Simulation summary

PBEsol on HSE06 geometries gives the Li–Ti complex (Liᵢ–Ti_Hf) in baddeleyite-type HfO₂ (spin-1 center in the -1 charge state, symmetry close to C1) a net spin on all the Hf atoms of 0.25 electrons, a net spin on all the Li atoms of 0.05 electrons, a net spin on all the O atoms of 0.34 electrons and a net spin on all the Ti atoms of 1.37 electrons.